Simulation summary

With r2SCAN+rVV10//rev-vdW-DF2, we obtain for the surface reaction Al(CH$_3$)Cl$_2$_ads → Al(CH$_3$)Cl_ads + Cl_ads on Al$_3$Sc(111), Al/Sc termination (remark: this method puts whole depositions too far uphill) a reaction energy at infinite separation of the adsorbed species of -0.25 eV.